First-principles data

With r2SCAN molecular dynamics, we obtain for the recoil ejection of WF from the surface of (110) surface of tungsten, initially bare, with 7.1 fluorine atoms added per square nanometer (WF kicked as a unit along the outward surface normal, shared ligands included, bound by 10 W-W, 1 W-F and 1 F-W bonds, W 1.55 Å below the topmost atom, 0.85 nm² supercell, T = 0 K, one 11.99 eV recoil trajectory) a kinetic energy of the WF along the normal (at 180.44 fs) of 0.83 eV and a kinetic energy of the WF along the normal (at 249.09 fs) of 0.36 eV.